Computed values

According to r2SCAN+rVV10, initially clean TiN(100) after adsorption of 5.6 Br atoms per nm² (0.71 nm² supercell) (remark: from a provisional projection) has an ICOHP(Br-Ti), mean for added Br bonded to 1 Ti of -4.30 eV and an average Br–Ti ICOBI of added Br atoms coordinated to 1 Ti of 0.96.
At the r2SCAN+rVV10 level, bare anatase TiO₂(101) after bromine-for-oxygen substitution (1.7 O nm⁻² replaced, Br:O exchange ratio 2:1) (1.16 nm² supercell) (remark: from a provisional projection) shows an ICOHP(Br-Ti), mean for added Br bonded to 2 Ti of -2.58 eV and an average Br–Ti ICOBI of added Br atoms coordinated to 2 Ti of 0.53.